Task: estimate the AM05 result for cubic CeRh3 (Pm-3m).
Answer: energy of formation -0.58 eV/atom

Task: estimate the HSE06+D3 result for Tl2Hg3S4 (C2/c).
Answer: energy of formation -0.29 eV/atom

Q: What does optB86b-vdW give for cervantite (SbO2)?
A: The energy of formation is -1.47 eV/atom.
Measurements on it find a formation enthalpy of -907.5 kJ/mol for Sb2O4 (cervantite, 298.15 K).

Q: What does RPBE give for tetragonal LiYF4 (I4_1/a)?
A: The energy of formation is -3.64 eV/atom.